Co2La6N(110) in C2/m, #12, t_film = 3.7 Å by HSE06 hybrid DFT (remark: doubtful: it includes the strain energy of another functional's geometry) -> surface energy 0.69 J/m²
OZnZr3(110) in Cmcm, #63, t_film = 12.9 Å by DFT-LDA -> density of states N(E) averaged over approximately EF ± 0.2 eV 0.834 states/eV per atom
Cr2MnO8Te(100) in Cmmm, #65, t_film = 9.5 Å by r2SCAN meta-GGA (remark: not the ground state) -> magnetization M 0.64 Bohr magnetons per atom
C2CoLa(010) in Cc, #9, t_film = 10.8 Å by r²SCAN+rVV10 -> ionization energy 2.97 eV
BaGe2Ni(10-10) in R-3m, #166, t_film = 11.7 Å by HSE06 hybrid DFT -> density of states N(E) averaged over approximately EF ± 0.2 eV 0.247 states/eV per atom
Cd3Hg2S4Se in I-4m2, (100) surface, 4.2 Å film by HISS -> ionization energy 6.29 eV
Ba2MgPd4In3 in C222, Sr substituting for Ba, 1 in 6 by DFT (PBEsol) -> density of states N(E) averaged over approximately EF ± 0.4 eV 0.528 states/eV per atom
Au5Sc, (010) slab, approximately 8 Å thick, with Cu on the outermost Au sites by HSE06 hybrid DFT -> theoretical band gap Eg 0.00 eV
Mn3Ni2O8 in C2/m, #12 by PBEsol+DMFT -> maximum long-time d-shell magnetic moment in the paramagnetic phase 2.940 μ_B, maximum short-time (τ = 0) d-shell moment 3.132 μ_B
Ag2Cu in P3m1, #156, Pd atom occupying an Ag lattice site (site 6 of 6), site fraction 1/24 by r2SCAN meta-GGA -> lattice constant a 2.824 Å, c lattice constant 20.08 Å, avg. dopant–NN distance (12 neighbors) 2.787 Å, change in cell volume per atom -0.462 %
NbSe8Zn7 in P-4m2, #115, two widely spaced dopants by PET-OMat-S (machine-learned potential) -> E_int of the pair (< 0 for attraction) 0.119 eV
Mo6NiPt in P4/mmm, #123, Nb atom occupying a Mo lattice site (next to 8 Mo and 4 Ni), site fraction 1/24 by r2SCAN meta-GGA -> density of states N(E) averaged over approximately EF ± 0.4 eV 0.869 states/eV per atom